Computed values

crystal & space group & functional & remark & formation energy [eV atom⁻¹] & experimental value \\
\hline
InGa2NSb2 & Cm & MS-PBEl & doubtful: it includes the strain energy of another functional's geometry & 0.11 & - \\
Au2MnSiSe4 & I-42m & MACE-MPA-0 (machine-learned potential) & - & -0.21 & - \\
Ga2Si2Se7 & C2/m & DFT-PBEsol & - & -0.22 & - \\
Sn2Ge3Se5 & Immm & PET-OMAD-S (machine-learned potential) & - & -0.31 & - \\
tungsten monocarbide & P213 & BEEF-vdW & - & 0.74 & WC (α, P-6m2): formation enthalpy = -9.67 kcal/mol (298.15 K) \\
Zr3Cr2C2N3 & I4mm & PET-OMat-S (machine-learned potential) & - & -0.87 & - \\
HgCd4S5 & I-4 & DFT-PBEsol & - & -0.53 & - \\
Ca2MgAg4Al3 & P-4m2 & MACE-MPA-0 (machine-learned potential) & - & -0.25 & - \\
WRh2Al & P4/mmm & DFT-HSE06 & - & -0.77 & - \\
YSbS & P4/nmm & rev-vdW-DF2 & - & -1.52 & - \\
AgCu4PtSn2 & Pmm2 & DFT-r2SCAN & - & -0.05 & - \\
ZrTaNbMoS8 & Cm & optB88-vdW & doubtful: it includes the strain energy of another functional's geometry & -1.32 & - \\